Simulation summary

When FeOF (Pca21) is calculated with r2SCAN+U, the volume per atom is 10.9 Å^3/atom.

When α-quartz GeO2 (P3121) is calculated with r2SCAN+U+rVV10, the magnetic moment per atom is 0.00 μ_B/atom.

When Li2Mn3Te4 (I-42m) is calculated with HSE06 hybrid DFT, the computed E_gap is 2.49 eV.

When NaAs2F7 (Imm2) (gap: HSE06, wavelength: 589, thickness: 500) is calculated with an independent-particle absorption spectrum (r2SCAN+rVV10, shifted to HSE06's gap), the computed energy of the absorption threshold above the fundamental gap is 0.44 eV, the spread in the absorption edge across light polarizations is 0.20 eV, the optical absorption coefficient α at 589 nm is 0.00 per μm, the maximum theoretical power conversion efficiency (PCE) of a solar absorber layer 500 nm thick is 0.0 %, the real refractive index (589 nm) is 1.61 and the birefringence value (Δn) at λ = 589 nm is 0.151.